First-principles data

Compound & Case & Functional & Remark & Adsorption energy prior to reaction, negative for binding [eV] & ΔE_rxn from the separated reactants to the separated products [eV] & Energy of reaction from isolated reactants to isolated products, at the best site identified [eV] & Product-complex energy relative to the separated reactants (products adsorbed, not yet desorbed) [eV] \\
\hline
α-cristobalite SiO2(101) with 4.9 single silanols per nm² & reaction O-Co(C5H5)* + HCOOH → O-Co(O2CH)* + CpH (co-reactant's ligand exchange; following O-H* + CoCp2 → O-Co(C5H5)* + CpH; the grafted Co is bonded to one O and one OH of the surface), 1.63 nm² cell & ωB97M-V//r2SCAN+rVV10 & not checked against measurements; its electronic state is in doubt; the reference surface isn't in its lowest form & -0.89 & -0.42 & -0.52 & -0.54 \\